Formula & Symmetry & Method & Result \\
\hline
La8InGa2 & C2/m, #12 & r2SCAN meta-GGA & In-site Vzz 6.72 ×10²¹ V/m²; In quadrupolar asymmetry parameter ηQ 0.06; In quadrupolar coupling constant CQ (absolute value) 125 MHz; max. NQR freq. (In) 20.9 MHz; Ga-site Vzz 7.36 ×10²¹ V/m²; Ga quadrupolar asymmetry parameter ηQ 0.11 \\
NaPb2NpBr8 & P2/m, #10 & r2SCAN+U & magnitude of the spin contribution to the neptunium magnetic moment in the presence of SOC 3.65 μB; net spin magnetic moment including spin–orbit interaction 3.88 μB per formula unit \\
La2IrAgGa & P2_1/m, #11 & r2SCAN meta-GGA & Ag-site Vzz 10.4 ×10²¹ V/m²; Ag quadrupolar asymmetry parameter ηQ 0.39; Ga-site Vzz -9.34 ×10²¹ V/m²; Ga quadrupolar asymmetry parameter ηQ 0.48; Ga quadrupolar coupling constant CQ (absolute value) 38.6 MHz; max. NQR freq. (Ga) 20.0 MHz \\
Ca2MgSn5 & Pbam, #55 & r2SCAN meta-GGA & average Bader volume of Ca 14.3 Å³; average Bader volume of Mg 9.3 Å³; average Bader volume of Sn 34.0 Å³ \\
Sc5PtIn4 & P4/mmm & r2SCAN meta-GGA & Sc 3d partial density of states at the Fermi level per eV per Sc atom 0.82; Pt 5d partial density of states at the Fermi level per eV per Pt atom 0.23; In 5s partial density of states at the Fermi level per eV per In atom 0.026; In 5p partial density of states at the Fermi level per eV per In atom 0.23 \\
Ca2ZrIr3 & P63/mmc & r2SCAN meta-GGA & nearest-neighbour Ir–Ir distance 2.68 Å; first-neighbor distance r(Zr–Ir) 2.70 Å; nearest-neighbour Ca–Ca distance 2.95 Å \\
SO3 & P2_1/c, #14 & r2SCAN+rVV10 shifted to the HSE06 gap & refractive index at 589 nm for light polarized almost perpendicular to the bc plane 1.65; real part of the refractive index for E ∥ b at 589 nm 1.67; n at 589 nm along the indicatrix axis 6° from the crystallographic c axis 1.67 \\
CeCoAl4 & Pmma, #51 & r2SCAN meta-GGA & Ce magnetic moment 0.91 μB; Co magnetic moment 0.04 μB \\
Ti2TaMo2 & R-3m, #166 & r2SCAN meta-GGA & mean imaginary dielectric constant ε₂ due to interband transitions at wavelengths of 800 to 2500 nm 54 \\
CaScBi & I4/mmm, #139 & HSE06 hybrid DFT & calculated bandgap 0.00 eV \\
K2Mg3S4 & P2/c & r2SCAN+rVV10 & average volume per atom 24.7 Å³ per atom \\
MgHgS2 & Cm & r2SCAN meta-GGA & average volume per atom 22.2 Å³ per atom \\